ZrNiF₆ (Fm3̄m, no. 225), -0.75% biaxial strain in the (001) plane / HSE06 hybrid DFT / lowest zone-centre optic mode frequency (negative when imaginary): -47.51 cm-1